DFT results

At the PET-OMat-S (machine-learned potential) level, tetragonal V₃Ni₂ intermetallic (No. 139) (+1% uniaxial strain along [001]) (remark: without LO-TO splitting) shows a highest Γ-point phonon frequency of 291 cm^-1.